Computed values

ordered BaSe0.5Te0.5 (space group P4/mmm, No. 123) was studied in MACE-MPA-0 (machine-learned potential), where its mean atomic volume equals 41 Å3/atom.

Within r2SCAN meta-GGA, RhGeO4 (space group Cmmm, No. 65) (+2% axial strain in the [010] direction) is found to have a mean atomic volume of 10 Å3/atom.

ordered In0.5Al0.5MoO4 (space group P-3m1, No. 164) was studied in PET-MAD-S 1.6 (machine-learned potential), where its mean atomic volume equals 16 Å3/atom.

BaPdZnIn (space group R3m) was studied in HSE06 hybrid DFT, where its mean atomic volume equals 27 Å3/atom.

Ni2CuIn (space group P4/mmm) was studied in HSE03, where its mean atomic volume equals 13 Å3/atom.

Within MACE-MPA-0 (machine-learned potential), TiHf2NbC4 (space group Pmm2) is found to have a mean atomic volume of 12 Å3/atom.

Ta3InC (space group Cmcm) was studied in PET-OMAD-S (machine-learned potential), where its mean atomic volume equals 16 Å3/atom.

Within DFT (PBEsol), ordered Ga0.5Al0.5As (space group P2/m, No. 10) is found to have a mean atomic volume of 23 Å3/atom.